mullite-type Bi2Al4O9 (010) on a cubic Cu3NbS4 (110) substrate; r²SCAN+rVV10; W_sep: 0.76 J m⁻²; potential step due to the interface dipole: -2.69 eV
lead titanate (C2/c, no. 15), H(i) center; DD-RSH-CAM; (0/+1) CTL below the CBM: 0.97 eV; (-1/0) CTL below the CBM: 0.89 eV
Y4Si2O7S3 (I41/amd), electrons; r²SCAN with spin–orbit coupling; thermopower at 900 K for a doping level of 1e+21 cm⁻³: -70 μV K⁻¹
lithium hexachloroniobate (R-3, no. 148), Mo(Nb) center, under the most favorable growth conditions for the defect; r²SCAN+rVV10 with HSE06 band edges (remark: The perfect crystal gains by a distortion that a defect or a carrier set off in another calculation, so it is probably unstable at 0 K, and these numbers are for the undistorted form); formation energy with the Fermi level at midgap: 0.96 eV
copper(III) fluoride (P6322, no. 182); r²SCAN; Cu RMS displacement per axis at 298 K: 0.065 Å; F RMS displacement per axis at 298 K: 0.089 Å
Ca5Ge2Sb2 (Cmce, no. 64); r²SCAN+rVV10; energy above hull (E_hull): 77 meV per atom; D(EF): 0.21 per eV per atom; unenhanced Sommerfeld coefficient γ: 4.41 mJ/(mol K²)
titanium iridium silicide Ti3Ir2Si3 (Cmcm, no. 63); r²SCAN; electric field gradient Vzz at Ir: -4.83 ×10²¹ V/m²; η of the EFG at Ir: 0.71; Ir NQCC (absolute value): 95.3 MHz; max. NQR freq. (Ir): 51.5 MHz
intermetallic ScIr2Al2 (P4/mbm, no. 127); r²SCAN; electric field gradient Vzz at Ir: -27.2 ×10²¹ V/m²; η of the EFG at Ir: 0.04
intermetallic Fe2TiSn (P4/mmm, no. 123); r²SCAN with spin–orbit coupling; local orbital moment on Fe for spin quantisation along the c axis: 0.069 μ_B; local orbital moment on Ti for spin quantisation along the c axis: -0.019 μ_B; orbital moment of Fe for a-axis magnetisation: 0.059 μ_B; orbital moment of Ti for a-axis magnetisation: -0.032 μ_B; orbital moment of Sn for a-axis magnetisation: 0.004 μ_B
intermetallic Ir2Cu3Zn3 (Pmmm, no. 47), Ir-193 Mossbauer data; r²SCAN; QS(Ir): 0.54 mm/s; electric field gradient Vzz at Ir: 3.41 ×10²¹ V/m²; η of the EFG at Ir: 0.32
barium hexafluorohafnate (Cmme, no. 67), Ba(i) center, under the most favorable growth conditions for the defect; r²SCAN with HSE06 band edges (remark: further charges may be stable); formation energy with the Fermi level at midgap: 0.40 eV
AgSe2O5 (C2/c, no. 15); r²SCAN+rVV10 shifted to the HSE06 gap; refractive index at 589 nm: 1.85
ScPt7Si2 (I4/mmm); r²SCAN; electric field gradient Vzz at Si: 0.38 ×10²¹ V/m²
intermetallic YMg4Cu (Cmmm, no. 65), neutral V(Y) center, at (0.3, 0, 0), Wyckoff 4g, in the Y-rich regime; r²SCAN; unrelaxed E_form: 3.11 eV
intermetallic Co3Rh3Pt2 (Pmmm, no. 47); r²SCAN with spin–orbit coupling; orbital moment of Pt for a-axis magnetisation: 0.045 μ_B; local orbital moment on Pt for spin quantisation along the c axis: 0.058 μ_B
δ-yttrium disilicate (Pnma, no. 62), conduction-band electrons; r²SCAN with spin–orbit coupling; thermopower at 600 K for a doping level of 1e+21 cm⁻³: -34 μV K⁻¹